Relaxed structures from a DFT study of Ta on Si's site at the C core of the basal 90° Shockley partial in SiC (P63mc)

They can include metastable forms and reference structures, such as a clean host or a free molecule. Learned potentials proposed many of the starting structures, and made any amorphous part.

The defect in the dipole's cell (C448Si447Ta, charge +1), relaxed in r2SCAN:
896
Lattice="19.5527 -20.1928 -1.5565 17.7566 20.1928 1.5522 0 0 12.3107" pbc="T T T"
C 8.894 -5.513 -0.069
C 17.58 -17.965 -0.014
Si 19.368 -17.34 -0.009
C 19.454 -15.448 -0.01
Si 15.938 -14.796 -0.011
Si 21.24 -14.819 -0.01
C 15.97 -12.906 -0.011
C 21.283 -12.918 -0.012
Si 14.205 -12.279 -0.012
Si 19.51 -12.286 -0.011
Si 24.848 -12.298 -0.017
C 14.205 -10.405 -0.013
C 19.52 -10.395 -0.011
C 24.864 -10.391 -0.012
Si 12.43 -9.798 -0.015
Si 17.742 -9.766 -0.011
Si 28.432 -9.753 -0.013
Si 23.082 -9.75 -0.011
C 12.413 -7.924 -0.021
C 17.721 -7.874 -0.011
C 23.075 -7.841 -0.009
C 28.443 -7.826 -0.007
Si 8.885 -7.366 -0.038
Si 14.174 -7.292 -0.014
Si 19.49 -7.24 -0.009
Si 24.857 -7.193 -0.007
Si 30.236 -7.201 -0.016
C 14.134 -5.414 -0.011
C 19.436 -5.35 -0.008
C 24.829 -5.283 -0.003
C 30.262 -5.286 -0.02
Si 10.654 -4.911 -0.026
Si 5.412 -4.819 -0.025
Si 15.878 -4.753 -0.007
Si 21.202 -4.705 -0.009
Si 32.083 -4.687 -0.011
Si 26.619 -4.615 0.032
C 10.673 -3.077 -0.023
C 5.501 -2.925 -0.023
C 15.775 -2.86 0
C 21.085 -2.81 -0.011
C 32.166 -2.782 -0.017
Si 13.993 -2.266 0.002
Si 3.797 -2.24 0.008
Si 19.266 -2.198 -0.005
Si 24.641 -2.114 0.012
Si 30.377 -2.107 -0.029
C 13.775 -0.372 0.031
C 19.052 -0.313 -0.002
C 36.016 -0.303 -0.006
Si 11.983 0.212 0.048
C 26.564 -2.682 0.092
C 4.068 -0.342 0.069
Si 5.928 0.261 0.085
Si 27.169 0.536 0.371
Ta 9.256 0.245 1.099
C 8.097 -3.034 1.361
Si 25.077 0.534 1.404
C 20.232 -17.978 1.532
Si 22.036 -17.356 1.537
C 22.118 -15.462 1.53
C 16.806 -15.433 1.527
Si 18.582 -14.807 1.527
Si 23.914 -14.84 1.526
C 13.325 -12.885 1.528
C 18.623 -12.912 1.527
C 23.952 -12.931 1.525
Si 16.856 -12.283 1.527
Si 22.175 -12.289 1.527
C 11.549 -10.415 1.526
C 16.86 -10.399 1.527
C 22.19 -10.39 1.528
C 27.539 -10.4 1.526
Si 9.773 -9.816 1.523
Si 15.085 -9.781 1.527
Si 20.407 -9.76 1.529
Si 25.758 -9.746 1.527
C 9.766 -7.95 1.51
C 15.064 -7.898 1.525
C 20.391 -7.86 1.53
C 25.762 -7.827 1.531
Si 11.532 -7.339 1.524
Si 16.825 -7.26 1.528
Si 22.167 -7.222 1.53
Si 27.549 -7.182 1.536
C 6.263 -5.457 1.512
C 11.513 -5.476 1.527
C 16.773 -5.373 1.531
C 22.118 -5.328 1.532
C 27.558 -5.264 1.547
Si 8.038 -4.893 1.453
Si 13.249 -4.804 1.528
Si 18.528 -4.727 1.532
Si 23.892 -4.673 1.534
Si 29.386 -4.653 1.533
C 2.898 -2.867 1.538
C 13.175 -2.912 1.54
C 18.411 -2.833 1.534
C 23.774 -2.78 1.536
C 29.456 -2.757 1.533
Si 6.4 -2.365 1.51
Si 11.405 -2.358 1.525
Si 16.611 -2.219 1.541
Si 21.938 -2.174 1.533
Si 33.12 -2.172 1.527
C 1.355 -0.314 1.549
C 21.69 -0.292 1.53
C 33.364 -0.28 1.5
Si 19.892 0.328 1.54
Si 35.163 0.337 1.523
Si 29.927 0.394 1.524
C 8.9 2.244 1.474
C 19.721 2.22 1.542
Si 5.17 2.812 1.548
Si 10.758 2.794 1.541
Si 16.152 2.822 1.547
Si 21.467 2.864 1.54
Si 31.857 2.893 1.544
C 5.246 4.708 1.538
C 10.682 4.68 1.538
C 16.063 4.711 1.544
C 21.393 4.749 1.545
C 31.921 4.778 1.543
Si 7.047 5.333 1.519
Si 12.471 5.327 1.544
Si 17.836 5.355 1.543
Si 28.425 5.454 1.548
C 7.075 7.245 1.531
C 12.442 7.232 1.543
C 17.795 7.25 1.543
C 23.116 7.281 1.547
C 28.425 7.319 1.542
Si 10.654 7.865 1.541
Si 16.012 7.871 1.544
Si 21.34 7.885 1.544
Si 26.65 7.91 1.547
C 10.658 9.778 1.544
C 16.006 9.765 1.544
C 21.328 9.764 1.542
C 26.643 9.772 1.537
Si 14.23 10.405 1.545
Si 19.558 10.395 1.543
Si 24.867 10.377 1.539
C 24.866 12.246 1.533
C 14.253 12.31 1.547
C 19.573 12.287 1.544
Si 16.042 12.931 1.546
Si 21.348 12.896 1.54
C 16.099 14.825 1.549
C 21.393 14.781 1.541
Si 17.894 15.45 1.548
Si 27.662 -2.092 1.608
C 11.137 -0.474 1.591
C 16.386 -0.333 1.558
Si 3.158 0.309 1.565
Si 14.569 0.283 1.584
C 3.353 2.2 1.55
C 14.375 2.175 1.553
C 30.083 2.287 1.558
C 24.909 2.385 1.551
Si 26.661 2.989 1.602
C 26.663 4.844 1.573
Si 23.145 5.402 1.551
C 18.01 17.348 1.554
Si 16.259 17.995 1.552
C 6.828 -0.513 1.734
C 28.157 -0.239 1.737
C 8.284 -0.608 2.617
Si 8.825 -2.416 2.936
Si 8.884 -7.352 3.045
C 8.882 -5.487 3.021
Si 24.682 -2.118 3.045
C 24.408 -0.237 3.001
C 30.821 -0.249 3.014
Si 22.553 0.36 3.049
Si 7.909 2.788 3.02
C 17.576 -17.964 3.065
Si 19.365 -17.339 3.069
C 19.452 -15.447 3.067
Si 15.948 -14.783 3.067
Si 21.237 -14.818 3.068
C 15.977 -12.899 3.067
C 21.281 -12.917 3.066
Si 14.208 -12.281 3.068
Si 19.509 -12.286 3.067
Si 24.85 -12.299 3.063
C 14.207 -10.408 3.066
C 19.52 -10.395 3.067
C 24.865 -10.391 3.066
Si 12.433 -9.803 3.064
Si 17.741 -9.768 3.067
Si 23.082 -9.75 3.067
Si 28.433 -9.752 3.068
C 12.42 -7.934 3.059
C 17.72 -7.875 3.067
C 23.076 -7.841 3.069
C 28.443 -7.826 3.076
Si 14.176 -7.292 3.063
Si 19.489 -7.241 3.069
Si 24.858 -7.195 3.069
Si 30.236 -7.201 3.077
C 14.136 -5.414 3.065
C 19.435 -5.352 3.071
C 24.832 -5.286 3.07
C 30.264 -5.286 3.085
Si 10.627 -4.856 3.052
Si 5.417 -4.816 3.06
Si 15.877 -4.751 3.07
Si 21.199 -4.707 3.07
Si 32.09 -4.695 3.074
Si 26.622 -4.618 3.076
C 10.588 -2.96 3.063
C 5.516 -2.926 3.06
C 15.77 -2.855 3.077
C 21.079 -2.815 3.071
C 32.186 -2.801 3.078
C 26.572 -2.686 3.079
Si 13.982 -2.256 3.085
Si 3.797 -2.244 3.073
Si 19.263 -2.199 3.074
Si 30.414 -2.111 3.07
C 13.689 -0.369 3.137
C 4.001 -0.343 3.097
C 19.043 -0.315 3.072
C 36.006 -0.301 3.074
Si 0.507 0.323 3.091
Si 5.79 0.265 3.142
Si 17.245 0.311 3.085
Si 32.565 0.361 3.052
C 11.654 2.117 3.093
C 6.066 2.151 3.071
C 17.066 2.204 3.082
C 22.352 2.246 3.081
C 32.711 2.255 3.076
C 27.526 2.375 3.148
Si 13.454 2.784 3.095
Si 18.823 2.843 3.079
Si 24.069 2.928 3.101
Si 34.484 2.871 3.076
Si 29.276 2.997 3.093
C 7.939 4.685 3.053
C 13.372 4.682 3.083
C 18.737 4.73 3.081
C 24.028 4.8 3.101
C 29.299 4.849 3.082
Si 9.752 5.301 3.078
Si 15.156 5.337 3.084
Si 20.498 5.373 3.083
Si 25.781 5.442 3.107
Si 31.069 5.433 3.082
C 9.756 7.221 3.08
C 15.12 7.239 3.083
C 20.461 7.261 3.082
C 25.768 7.308 3.09
Si 7.975 7.877 3.076
Si 13.333 7.866 3.085
Si 18.682 7.878 3.082
Si 23.992 7.9 3.085
Si 29.31 7.913 3.082
C 13.332 9.77 3.085
C 18.672 9.765 3.082
C 23.982 9.767 3.079
Si 11.554 10.425 3.084
Si 16.899 10.4 3.083
Si 22.211 10.388 3.08
C 11.57 12.347 3.086
C 16.921 12.298 3.084
C 22.218 12.27 3.079
Si 18.701 12.918 3.083
Si 23.992 12.862 3.072
Si 13.368 12.954 3.085
C 18.758 14.81 3.085
C 13.414 14.853 3.085
Si 20.542 15.428 3.082
Si 15.224 15.468 3.087
C 15.332 17.367 3.088
Si 18.916 17.981 3.093
Si 11.812 0.211 3.195
Si 27.875 0.563 3.443
Si 8.333 0.226 4.367
C 8.06 -3.026 4.513
Si 29.971 0.539 4.472
C 8.784 2.093 4.518
C 20.231 -17.977 4.606
Si 22.032 -17.355 4.611
C 22.116 -15.461 4.605
C 16.804 -15.435 4.606
Si 18.581 -14.809 4.607
Si 23.912 -14.84 4.602
C 13.322 -12.892 4.607
C 18.622 -12.913 4.606
C 23.951 -12.932 4.601
Si 16.856 -12.283 4.607
Si 22.175 -12.29 4.604
C 11.55 -10.415 4.603
C 16.86 -10.399 4.607
C 22.19 -10.391 4.606
C 27.539 -10.402 4.604
Si 9.774 -9.816 4.598
Si 15.085 -9.779 4.605
Si 20.408 -9.759 4.606
Si 25.759 -9.746 4.605
C 9.767 -7.952 4.583
C 15.064 -7.895 4.604
C 20.393 -7.859 4.607
C 25.761 -7.825 4.609
Si 11.532 -7.335 4.59
Si 16.825 -7.259 4.606
Si 22.169 -7.22 4.608
Si 27.545 -7.173 4.615
C 6.258 -5.465 4.594
C 11.512 -5.469 4.584
C 16.773 -5.373 4.609
C 22.125 -5.323 4.609
C 27.535 -5.24 4.626
Si 8.022 -4.886 4.564
Si 13.253 -4.807 4.604
Si 18.527 -4.727 4.61
Si 23.903 -4.666 4.607
Si 29.34 -4.602 4.61
C 2.901 -2.861 4.613
C 13.186 -2.924 4.614
C 18.41 -2.834 4.612
C 23.809 -2.764 4.599
C 29.339 -2.629 4.605
Si 11.422 -2.377 4.631
Si 6.383 -2.3 4.609
Si 16.613 -2.219 4.616
Si 21.95 -2.172 4.603
Si 33.131 -2.173 4.608
C 1.37 -0.315 4.635
C 16.401 -0.332 4.622
C 21.691 -0.293 4.579
C 33.364 -0.282 4.606
Si 14.594 0.286 4.64
Si 19.891 0.328 4.601
Si 35.162 0.338 4.616
Si 25.117 0.387 4.6
C 3.367 2.193 4.634
C 14.394 2.179 4.625
C 19.717 2.22 4.617
C 24.956 2.284 4.633
C 30.141 2.389 4.621
Si 10.68 2.693 4.611
Si 5.191 2.796 4.637
Si 16.161 2.825 4.622
Si 21.46 2.865 4.617
Si 31.891 2.935 4.617
C 10.65 4.625 4.615
C 5.251 4.698 4.622
C 16.069 4.714 4.621
C 21.39 4.75 4.621
C 26.661 4.831 4.649
C 31.94 4.807 4.619
Si 7.052 5.324 4.606
Si 12.451 5.301 4.621
Si 17.839 5.357 4.621
Si 23.138 5.414 4.627
Si 28.425 5.444 4.631
C 7.075 7.24 4.614
C 12.434 7.219 4.62
C 17.797 7.251 4.621
C 23.112 7.289 4.624
C 28.425 7.312 4.623
Si 10.652 7.864 4.619
Si 16.013 7.872 4.621
Si 21.338 7.889 4.621
Si 26.65 7.909 4.626
C 10.657 9.779 4.622
C 16.007 9.766 4.621
C 21.327 9.766 4.619
C 26.643 9.77 4.615
Si 14.23 10.407 4.622
Si 19.557 10.397 4.621
Si 24.868 10.379 4.616
C 14.253 12.314 4.624
C 19.574 12.288 4.621
C 24.868 12.251 4.61
Si 16.042 12.932 4.623
Si 21.349 12.898 4.619
C 16.099 14.826 4.625
C 21.396 14.783 4.618
Si 17.894 15.452 4.625
C 18.01 17.351 4.629
Si 16.256 17.996 4.628
Si 27.38 -2.063 4.674
C 6.585 -0.393 4.696
Si 3.188 0.302 4.661
Si 26.667 2.971 4.676
C 11.021 -0.543 4.834
C 26.893 -0.232 4.799
C 9.488 -0.562 5.535
Si 8.978 -2.399 5.982
C 17.58 -17.965 6.141
Si 19.368 -17.341 6.146
C 19.454 -15.448 6.145
Si 15.938 -14.797 6.144
Si 21.239 -14.82 6.145
C 15.97 -12.907 6.144
C 21.282 -12.918 6.144
Si 14.205 -12.279 6.144
Si 19.51 -12.286 6.144
Si 24.85 -12.302 6.139
C 14.205 -10.406 6.142
C 19.52 -10.395 6.144
C 24.865 -10.393 6.143
Si 12.43 -9.798 6.141
Si 17.742 -9.766 6.144
Si 23.082 -9.751 6.145
Si 28.434 -9.752 6.142
C 12.414 -7.924 6.136
C 17.721 -7.874 6.144
C 23.076 -7.841 6.147
C 28.443 -7.826 6.148
Si 8.885 -7.365 6.121
Si 14.174 -7.289 6.143
Si 19.49 -7.24 6.146
Si 24.858 -7.193 6.148
Si 30.236 -7.201 6.14
C 8.893 -5.515 6.095
C 14.133 -5.411 6.146
C 19.437 -5.35 6.147
C 30.263 -5.286 6.135
Si 10.648 -4.899 6.137
Si 5.408 -4.817 6.131
Si 15.877 -4.752 6.148
Si 21.202 -4.705 6.147
Si 32.084 -4.687 6.144
C 10.656 -3.065 6.147
C 5.491 -2.927 6.13
C 21.085 -2.81 6.144
C 32.167 -2.782 6.139
Si 19.267 -2.198 6.149
Si 30.377 -2.107 6.127
C 24.231 -0.261 6.104
C 36.017 -0.303 6.147
C 30.645 -0.216 6.079
Si 22.488 0.35 6.129
Si 32.498 0.371 6.124
C 11.685 2.119 6.146
Si 7.943 2.737 6.11
C 7.953 4.655 6.135
C 24.829 -5.283 6.153
Si 26.619 -4.615 6.187
C 15.776 -2.86 6.156
C 26.564 -2.682 6.247
Si 13.994 -2.259 6.159
Si 3.79 -2.238 6.162
Si 24.641 -2.114 6.168
C 13.784 -0.369 6.181
C 4.05 -0.343 6.225
C 19.054 -0.313 6.151
Si 11.994 0.226 6.223
Si 0.503 0.324 6.164
Si 17.242 0.31 6.164
C 6.092 2.147 6.188
C 17.064 2.203 6.163
C 22.342 2.246 6.152
C 32.699 2.256 6.155
C 27.513 2.353 6.227
Si 13.464 2.796 6.156
Si 18.824 2.841 6.159
Si 24.063 2.932 6.155
Si 29.267 2.945 6.176
Si 34.48 2.867 6.158
C 13.379 4.689 6.158
C 18.738 4.728 6.16
C 24.025 4.801 6.159
C 29.292 4.817 6.168
Si 9.756 5.292 6.152
Si 15.159 5.34 6.158
Si 20.499 5.372 6.161
Si 25.781 5.439 6.181
Si 31.062 5.422 6.16
C 9.757 7.216 6.156
C 15.122 7.241 6.159
C 20.461 7.261 6.16
C 25.767 7.307 6.167
Si 7.976 7.876 6.154
Si 13.334 7.863 6.158
Si 18.682 7.878 6.16
Si 23.992 7.899 6.162
Si 29.31 7.914 6.159
C 13.334 9.767 6.16
C 18.672 9.765 6.16
C 23.982 9.767 6.156
Si 11.556 10.42 6.161
Si 16.899 10.4 6.161
Si 22.21 10.387 6.158
C 11.576 12.335 6.164
C 16.92 12.299 6.162
C 22.217 12.268 6.156
Si 18.701 12.919 6.161
Si 23.99 12.859 6.151
Si 13.371 12.951 6.165
C 13.42 14.85 6.167
C 18.758 14.811 6.162
Si 20.543 15.431 6.16
Si 15.227 15.467 6.165
C 15.339 17.365 6.168
Si 18.919 17.981 6.17
Si 5.913 0.25 6.282
Si 27.169 0.536 6.527
Si 9.414 0.204 7.358
C 8.07 -3.035 7.518
Si 8.03 -4.887 7.611
Si 25.077 0.534 7.56
C 8.967 2.097 7.579
C 20.231 -17.979 7.688
Si 22.034 -17.357 7.69
C 22.117 -15.462 7.685
C 16.806 -15.433 7.682
Si 18.582 -14.807 7.683
Si 23.913 -14.842 7.678
C 13.326 -12.886 7.683
C 18.623 -12.912 7.683
C 23.951 -12.933 7.679
Si 16.856 -12.283 7.682
Si 22.175 -12.29 7.682
C 11.549 -10.417 7.681
C 16.86 -10.4 7.682
C 22.19 -10.391 7.683
C 27.54 -10.401 7.68
Si 9.773 -9.817 7.678
Si 15.085 -9.781 7.681
Si 20.407 -9.76 7.684
Si 25.759 -9.747 7.682
C 9.767 -7.952 7.665
C 15.065 -7.898 7.68
C 20.391 -7.86 7.685
C 25.762 -7.827 7.686
Si 11.532 -7.335 7.68
Si 16.826 -7.259 7.683
Si 22.167 -7.223 7.685
Si 27.549 -7.182 7.691
C 6.257 -5.46 7.668
C 11.512 -5.472 7.683
C 16.775 -5.373 7.686
C 22.118 -5.329 7.687
C 27.558 -5.264 7.703
Si 13.246 -4.795 7.684
Si 18.529 -4.727 7.686
Si 23.892 -4.673 7.689
Si 29.386 -4.653 7.688
C 2.891 -2.871 7.693
C 13.171 -2.902 7.696
C 18.414 -2.834 7.689
C 23.774 -2.78 7.691
C 29.456 -2.757 7.689
Si 6.37 -2.365 7.674
Si 11.401 -2.321 7.68
Si 16.615 -2.219 7.695
Si 21.938 -2.174 7.688
Si 33.12 -2.173 7.682
C 11.159 -0.428 7.741
C 1.345 -0.316 7.705
C 16.394 -0.332 7.711
C 21.689 -0.292 7.686
C 33.364 -0.281 7.655
Si 3.146 0.305 7.721
Si 14.579 0.284 7.734
Si 19.891 0.328 7.695
Si 35.164 0.336 7.678
Si 29.927 0.394 7.679
C 3.35 2.197 7.707
C 14.379 2.177 7.707
C 19.721 2.22 7.698
C 30.083 2.287 7.713
C 24.909 2.385 7.707
Si 5.174 2.805 7.702
Si 10.752 2.761 7.676
Si 16.153 2.822 7.702
Si 21.466 2.864 7.696
Si 31.858 2.892 7.699
C 5.245 4.704 7.695
C 10.685 4.662 7.691
C 16.065 4.712 7.699
C 21.393 4.748 7.7
C 26.663 4.844 7.729
C 31.921 4.778 7.698
Si 7.051 5.318 7.671
Si 12.468 5.32 7.697
Si 17.837 5.356 7.698
Si 23.145 5.402 7.706
Si 28.425 5.454 7.703
C 7.075 7.237 7.687
C 12.442 7.229 7.698
C 17.796 7.25 7.699
C 23.116 7.281 7.702
C 28.425 7.319 7.697
Si 10.654 7.861 7.696
Si 16.012 7.871 7.699
Si 21.34 7.885 7.699
Si 26.649 7.91 7.703
C 10.658 9.777 7.699
C 16.007 9.765 7.7
C 21.328 9.764 7.697
C 26.643 9.772 7.693
Si 14.23 10.404 7.7
Si 19.557 10.395 7.698
Si 24.867 10.378 7.694
C 24.866 12.247 7.688
C 14.253 12.31 7.702
C 19.572 12.287 7.699
Si 16.042 12.931 7.702
Si 21.347 12.896 7.696
C 16.099 14.825 7.703
C 21.39 14.78 7.696
Si 17.894 15.45 7.702
C 18.011 17.348 7.707
Si 16.26 17.995 7.705
Si 27.662 -2.092 7.763
Si 26.661 2.989 7.758
C 6.735 -0.525 7.897
C 28.157 -0.239 7.892
C 8.254 -0.532 8.589
Si 8.806 -2.365 9.059
Si 7.934 2.726 9.134
C 17.575 -17.964 9.221
Si 19.364 -17.339 9.224
C 19.451 -15.447 9.223
Si 15.948 -14.783 9.222
Si 21.237 -14.818 9.222
C 15.977 -12.899 9.222
C 21.281 -12.917 9.221
Si 14.208 -12.281 9.223
Si 19.509 -12.286 9.222
Si 24.85 -12.3 9.215
C 14.208 -10.408 9.221
C 19.52 -10.395 9.223
C 24.865 -10.392 9.221
Si 12.433 -9.803 9.218
Si 17.741 -9.768 9.222
Si 23.082 -9.751 9.222
Si 28.433 -9.752 9.222
C 12.421 -7.934 9.212
C 17.72 -7.875 9.223
C 23.076 -7.841 9.224
C 28.443 -7.826 9.231
Si 8.884 -7.354 9.197
Si 14.176 -7.292 9.216
Si 19.489 -7.241 9.224
Si 24.858 -7.195 9.225
Si 30.236 -7.201 9.232
C 8.881 -5.493 9.17
C 14.138 -5.413 9.216
C 19.435 -5.352 9.226
C 24.832 -5.286 9.225
C 30.265 -5.286 9.24
Si 5.408 -4.825 9.216
Si 10.619 -4.845 9.2
Si 15.879 -4.751 9.224
Si 21.2 -4.707 9.226
Si 32.09 -4.695 9.23
Si 26.622 -4.618 9.232
C 5.495 -2.944 9.221
C 10.573 -2.946 9.207
C 15.776 -2.857 9.231
C 21.079 -2.815 9.226
C 32.186 -2.801 9.234
C 26.572 -2.686 9.234
Si 13.991 -2.254 9.235
Si 3.784 -2.25 9.231
Si 19.264 -2.2 9.229
Si 24.682 -2.118 9.2
Si 30.415 -2.111 9.225
C 19.043 -0.316 9.229
C 36.004 -0.302 9.23
C 24.408 -0.237 9.157
C 30.822 -0.249 9.17
Si 0.504 0.323 9.248
Si 17.245 0.31 9.241
Si 22.552 0.36 9.205
Si 32.565 0.36 9.207
C 6.065 2.132 9.224
C 11.66 2.113 9.246
C 17.064 2.203 9.24
C 22.351 2.246 9.237
C 32.711 2.254 9.231
Si 13.452 2.784 9.247
Si 18.822 2.843 9.235
Si 34.484 2.87 9.231
Si 29.276 2.997 9.248
C 7.951 4.646 9.189
C 13.374 4.681 9.239
C 18.737 4.729 9.237
C 29.299 4.849 9.238
Si 9.756 5.286 9.223
Si 15.156 5.336 9.239
Si 20.498 5.372 9.238
Si 31.069 5.433 9.237
C 9.756 7.213 9.234
C 15.12 7.239 9.238
C 20.461 7.261 9.238
C 25.768 7.308 9.246
Si 7.976 7.875 9.227
Si 13.333 7.864 9.238
Si 18.682 7.878 9.237
Si 23.992 7.9 9.24
Si 29.31 7.912 9.237
C 13.332 9.769 9.24
C 18.671 9.765 9.237
C 23.982 9.767 9.234
Si 11.554 10.424 9.238
Si 16.898 10.399 9.238
Si 22.21 10.387 9.235
C 11.57 12.346 9.241
C 16.919 12.298 9.24
C 22.217 12.268 9.234
Si 18.7 12.917 9.239
Si 23.99 12.862 9.227
Si 13.368 12.954 9.24
C 18.755 14.808 9.24
C 13.415 14.853 9.241
Si 20.539 15.426 9.237
Si 15.225 15.468 9.242
C 15.333 17.367 9.243
Si 18.912 17.98 9.248
C 13.712 -0.37 9.288
C 3.972 -0.349 9.262
Si 5.758 0.239 9.289
Si 11.848 0.209 9.318
C 27.526 2.375 9.304
Si 24.069 2.928 9.257
C 24.028 4.799 9.256
Si 25.781 5.442 9.262
Si 27.876 0.563 9.599
Si 8.331 0.197 10.384
C 8.046 -3.038 10.636
Si 29.971 0.539 10.628
C 9.767 -7.953 10.737
Si 11.532 -7.335 10.741
C 6.253 -5.473 10.748
C 11.513 -5.47 10.731
Si 8.016 -4.894 10.702
C 21.69 -0.293 10.735
C 8.788 2.076 10.679
Si 7.053 5.318 10.74
C 20.231 -17.976 10.762
Si 22.032 -17.353 10.765
C 22.117 -15.46 10.76
C 16.804 -15.435 10.761
Si 18.582 -14.808 10.763
Si 23.913 -14.839 10.754
C 13.322 -12.893 10.762
C 18.623 -12.913 10.762
C 23.952 -12.931 10.754
Si 16.856 -12.283 10.762
Si 22.175 -12.289 10.759
C 11.55 -10.416 10.757
C 16.86 -10.399 10.762
C 22.19 -10.39 10.761
C 27.538 -10.402 10.757
Si 9.774 -9.817 10.753
Si 15.085 -9.779 10.759
Si 20.408 -9.759 10.761
Si 25.759 -9.746 10.76
C 15.064 -7.895 10.758
C 20.393 -7.858 10.762
C 25.761 -7.825 10.764
Si 16.825 -7.259 10.761
Si 22.169 -7.22 10.763
Si 27.545 -7.173 10.77
C 16.773 -5.373 10.764
C 22.125 -5.323 10.764
C 27.535 -5.241 10.781
Si 13.256 -4.811 10.755
Si 18.528 -4.727 10.765
Si 23.903 -4.666 10.763
Si 29.34 -4.602 10.765
C 2.897 -2.864 10.775
C 13.196 -2.93 10.762
C 18.411 -2.834 10.768
C 23.808 -2.765 10.755
C 29.339 -2.629 10.761
Si 11.436 -2.389 10.762
Si 6.375 -2.312 10.753
Si 16.614 -2.22 10.772
Si 21.949 -2.172 10.758
Si 33.13 -2.174 10.764
Si 27.38 -2.063 10.829
C 6.601 -0.411 10.829
C 1.365 -0.316 10.796
C 16.401 -0.333 10.781
C 33.364 -0.282 10.762
Si 3.179 0.302 10.816
Si 14.595 0.284 10.795
Si 19.89 0.328 10.758
Si 35.161 0.338 10.772
Si 25.117 0.387 10.755
C 3.365 2.192 10.789
C 14.387 2.177 10.785
C 19.716 2.22 10.773
C 24.956 2.284 10.788
C 30.141 2.389 10.777
Si 10.679 2.69 10.752
Si 5.189 2.793 10.776
Si 16.158 2.824 10.779
Si 21.46 2.864 10.773
Si 31.891 2.935 10.773
Si 26.667 2.971 10.831
C 10.65 4.621 10.77
C 5.252 4.695 10.772
C 16.067 4.712 10.777
C 21.39 4.75 10.776
C 26.661 4.831 10.804
C 31.94 4.807 10.774
Si 12.451 5.299 10.773
Si 17.838 5.356 10.776
Si 23.138 5.414 10.782
Si 28.425 5.444 10.786
C 7.076 7.236 10.76
C 12.433 7.217 10.775
C 17.797 7.251 10.776
C 23.112 7.288 10.779
C 28.425 7.312 10.778
Si 10.652 7.863 10.771
Si 16.013 7.871 10.776
Si 21.338 7.888 10.777
Si 26.65 7.908 10.781
C 10.657 9.777 10.776
C 16.006 9.765 10.777
C 21.326 9.765 10.774
C 26.643 9.769 10.77
Si 14.23 10.407 10.777
Si 19.556 10.395 10.776
Si 24.868 10.378 10.771
C 24.867 12.249 10.765
C 14.252 12.313 10.779
C 19.571 12.286 10.777
Si 16.042 12.931 10.779
Si 21.345 12.894 10.774
C 16.098 14.826 10.78
C 21.388 14.777 10.774
Si 17.893 15.451 10.78
C 18.009 17.35 10.787
Si 16.256 17.995 10.784
C 11.065 -0.554 10.938
C 26.893 -0.232 10.954
C 9.524 -0.645 11.483
Si 8.992 -2.444 12.086
C 30.644 -0.216 12.235
Si 7.917 2.783 12.242
C 24.231 -0.261 12.259
Si 0.501 0.325 12.322
Si 17.24 0.31 12.322
Si 22.488 0.351 12.285
Si 32.498 0.371 12.28
C 11.658 2.11 12.312
C 6.089 2.152 12.339
C 17.063 2.202 12.319
C 22.343 2.246 12.307
C 32.699 2.256 12.31
Si 13.46 2.792 12.316
Si 18.823 2.84 12.315
Si 24.064 2.932 12.31
Si 29.267 2.945 12.331
Si 34.48 2.868 12.313
C 7.947 4.681 12.279
C 13.373 4.685 12.315
C 18.737 4.728 12.316
C 24.025 4.801 12.314
C 29.292 4.817 12.324
Si 9.756 5.3 12.3
Si 15.158 5.338 12.314
Si 20.499 5.371 12.316
Si 25.781 5.439 12.336
Si 31.062 5.422 12.315
C 9.757 7.22 12.31
C 15.12 7.239 12.315
C 20.461 7.261 12.316
C 25.768 7.306 12.322
Si 7.975 7.876 12.304
Si 13.334 7.864 12.312
Si 18.682 7.877 12.316
Si 23.992 7.899 12.318
Si 29.31 7.914 12.314
C 13.333 9.767 12.314
C 18.671 9.765 12.315
C 23.982 9.767 12.312
Si 11.556 10.42 12.315
Si 16.898 10.399 12.316
Si 22.209 10.385 12.313
C 11.576 12.335 12.319
C 16.919 12.298 12.317
C 22.215 12.265 12.312
Si 18.7 12.918 12.316
Si 23.988 12.854 12.305
Si 13.371 12.951 12.32
C 13.42 14.849 12.323
C 18.756 14.81 12.318
Si 20.541 15.428 12.316
Si 15.227 15.467 12.321
C 15.339 17.365 12.324
Si 18.916 17.98 12.329
C 27.513 2.353 12.383
